[DFT-HSE06] Li₂CuPuCl₈ (P-1): calculated smallest direct gap = 2.39 eV
[r²SCAN+rVV10] CsCu₂Cl₃ (Cmcm): effective mass of electrons = 0.42 mₑ